DFT results

With r²SCAN+rVV10, we obtain for LiNbI2Cl6 (P2/m) a theoretical density of 3.25 g cm⁻³, a formation energy with respect to competing phases of 64 meV per atom and a cohesion energy of 3.23 eV atom⁻¹.
With r²SCAN, we obtain for Pd3Ag5Cd8 (Pmm2) a theoretical density of 10.14 g cm⁻³, a formation energy with respect to competing phases of 2 meV per atom, a cohesion energy of 2.41 eV atom⁻¹ and a total DOS at the Fermi energy of 0.29 per eV per atom.